Calculated properties

Task: estimate the r²SCAN+rVV10 result for a surface Cu atom (bonded to 9 Cu, and to Mg of the adsorbate; level with the adsorbate-free surface's top heavy atom; one of 4 alike) beside intact adsorbed MgCp2 on bare Cu(111) (coverage 1.14 per nm²) (remark: partly dissociated, with a bond stretched by over 18%; at best metastable, as a reacted form is lower).
Answer: minimum bond distance r_min(Cu–Cu) 2.46 angstrom, upper end of the Cu–Cu bond-length range 2.53 angstrom and length of the Cu-Mg bond to the adsorbed species 3.01 angstrom